Simulation summary

When the neutral Va$_{\mathrm{In}}$ defect (site 2 of 3) in In$_3$AlAs$_4$ (R3m) (32-atom cell, from the pure elements) is calculated with PBE, the defect formation enthalpy ΔH$_f$ is 3.1 eV. We ran PBEsol on the neutral Va$_{\mathrm{F}}$ defect in zhangpeishanite (BaFCl) (24-atom cell, from the pure elements) and found that its defect formation enthalpy ΔH$_f$ is 6.2 eV. When the neutral Va$_{\mathrm{Ti}}$ defect in a sheet of TiZrPTe$_2$ (35-atom cell, from the pure elements) is calculated with PBE (remark: doubtful: it includes the strain energy of another functional's geometry), the defect formation enthalpy ΔH$_f$ is 3.8 eV. When the neutral Va$_{\mathrm{Mo}}$ defect (site 1 of 2) in TaMo$_3$S$_8$ (P-6m2) (36-atom cell, from the pure elements) is calculated with PBE+D3(BJ), the defect formation enthalpy ΔH$_f$ is 6.9 eV.